Simulation summary

According to r2SCAN, the oxygen vacancy (V_O) close to the interface of ZnO(11-20) with amorphous Al2O3 (in ZnO, 2.3 Å from interface 1, bonded to 4 Zn atoms) (remark: one site in one model; shallow levels aren't counted) has an equilibrium charge state with EF = E_VBM of ZnO of 2 e and an equilibrium charge state with EF at the conduction band edge of ZnO of 0.00 e.